First-principles data

Crystal & Case & Method & Remark & Al 2p3/2 core-level shift with respect to the substrate line [eV] & Initial-state contribution to the Al 2p3/2 core-level shift relative to the substrate peak [eV] & Relaxation contribution to the Al 2p3/2 chemical shift with respect to the substrate peak [eV] \\
\hline
a-Al$_2$O$_3$ (7.2 F/nm²) & surface Al atom (bonded to F and 4 O, and to O of the adsorbate; 1.8 Å below the adsorbate-free surface's top heavy atom) beside intact adsorbed CoCp(CO)2, coverage 0.90 per nm² & r2SCAN ΔSCF on r2SCAN+rVV10 geometries & its lab check passed, but had no case like this; one small patch, and a learned potential made the glass; the surface is metastable, as it has a lower form; a bond of the surface opens & 0.60 & 0.56 & 0.04 \\